Q: What does r²SCAN give for N substituting for C in Sc2C in P-3m1 (1 in 9)?
A: The lattice constant a is 3.310 Å, the lattice constant c is 5.627 Å, the mean distance from the doped site to its 6 nearest neighbours is 2.255 Å and the change in volume per atom is -1.368 %.

Q: What does r²SCAN give for tetragonal ScTiAl6 in P4/mmm?
A: The lattice constant a is 4.022 Å and the lattice constant c is 8.033 Å.

Task: estimate the r²SCAN result for monoclinic ordered InP0.625Sb0.375 in Pm.
Answer: lattice constant a 8.724 Å, lattice constant b 4.343 Å and lattice constant c 12.30 Å

Q: What does r²SCAN give for Pb substituting for Ga in orthorhombic ordered Ga0.5Al0.5BAs2 in Amm2 (on 1 of 4 sublattice sites)?
A: The lattice constant a is 3.706 Å, the lattice constant b is 7.349 Å, the lattice constant c is 10.89 Å, the mean distance from the doped site to its 4 nearest neighbours is 2.643 Å and the change in volume per atom is 2.656 %.

Q: What does r²SCAN give for Bi substituting for Sn in BeCu2SnSe4 in I-4 (1 in 4)?
A: The lattice constant a is 5.615 Å, the lattice constant c is 11.10 Å, the mean distance from the doped site to its 4 nearest neighbours is 2.753 Å and the change in volume per atom is 1.386 %.

Q: What does r²SCAN give for tetragonal BaMg2AgIn in I4mm?
A: The lattice constant a is 4.723 Å and the lattice constant c is 12.74 Å.

Task: estimate the r²SCAN result for tetragonal LaY4Cu5 in P4/mmm.
Answer: lattice constant a 3.496 Å and lattice constant c 17.52 Å

Q: What does r²SCAN give for Al substituting for Sn (next to 3 Pd and 3 Rh) in La2Rh3PdSn2 in P3m1 (1 in 8)?
A: The lattice constant a is 4.521 Å, the lattice constant c is 9.590 Å, the mean distance from the doped site to its 6 nearest neighbours is 2.616 Å and the change in volume per atom is -0.844 %.